Crystal & Functional & Remark & Reaction energy with each species adsorbed separately [eV] \\
\hline
cleavage of CH$_2$OH* into CHOH* and H* on the Al/Cu-terminated (101) surface of θ-phase CuAl$_2$ & RPBE//rev-vdW-DF2 & not checked against measurements & 0.61 \\